LaCu2 (P6/mmm, No. 191) (at 1 GPa) was studied in r2SCAN, where its density of states within about 0.2 eV of the Fermi level equals 0.570 states/eV per atom and its mean Fermi velocity equals 5.792 10⁵ m/s.

Within PBE, Hf2Zr2C3N (R-3m, No. 166) (-1.2% biaxial strain in the (0001) plane) is found to have a density of states within about 0.2 eV of the Fermi level of 0.151 states/eV per atom, an energy relative to the unstrained cell of 6.217 meV/atom and a mean in-plane stress, positive in tension of -6.604 GPa.

Within PBEsol, YZrFe2Co2 (Imm2, No. 44) is found to have a density of states within about 0.2 eV of the Fermi level of 0.931 states/eV per atom, a spin polarisation near the Fermi level of -43.27 % and a largest spin moment on one atom of 2.013 μB.

CoNi2Si6 (P-3m1, No. 164) (+1% biaxial strain in the (0001) plane) was studied in PBE, where its density of states within about 0.2 eV of the Fermi level equals 0.208 states/eV per atom, its energy relative to the unstrained cell equals 2.751 meV/atom and its mean in-plane stress, positive in tension equals 3.305 GPa.

Within r2SCAN, V3Mn3Sn2 (Amm2, No. 38) (remark: doubtful) is found to have a density of states within about 0.2 eV of the Fermi level of 0.823 states/eV per atom, a spin polarisation near the Fermi level of 23.17 % and a largest spin moment on one atom of 2.511 μB.

Within PBE, CaInAs (P63/mmc) (remark: doubtful) is found to have a density of states within about 0.2 eV of the Fermi level of 0.508 states/eV per atom.

NiCu4 (C2/m) (-1% biaxial strain in the (100) plane) was studied in LDA, where its density of states within about 0.2 eV of the Fermi level equals 0.425 states/eV per atom, its energy relative to the unstrained cell equals 2.187 meV/atom and its mean in-plane stress, positive in tension equals -3.154 GPa.

Within SCAN, ZrPtGe2 (Pmn2_1, No. 31) is found to have a density of states within about 0.2 eV of the Fermi level of 0.389 states/eV per atom.